Task: estimate the HSE06@PBE result for W3MoO12 in Amm2 (-3% uniaxial strain along [100], other dimensions held).
Answer: calculated Eg 2.00 eV

Q: What does DFT (LDA) give for GeSc2Te4 in Cccm, No. 66 (remark: doubtful: the gap is so narrow that the bands may be crossed or inverted)?
A: The calculated Eg is 0.08 eV.

Task: estimate the DFT (r2SCAN) result for manganese zirconium oxide (MnZrO3) in R-3, No. 148 (keeping the MnTiO3 lattice) (remark: doubtful).
Answer: me* 1.71 m₀

Q: What does DFT (PBEsol) give for KLaNbRuO6 in F-43m, No. 216?
A: The cell length a is 7.886 angstrom, the crystallographic density Dx is 6.339 g cm⁻³, the average nearest-neighbour interatomic distance is 2.131 angstrom, the shortest Nb–neighbor distance in the first coordination shell is 1.966 angstrom and the maximum first-shell Nb–neighbour separation r_max is 1.966 angstrom.